Q: What does PET-MAD-S 1.6 (machine-learned potential) give for Ga2AlBP4 [#156] (+3% equibiaxial strain in (10-10)) (remark: without LO-TO splitting)?
A: The top zone-centre optical mode is 656 cm⁻¹.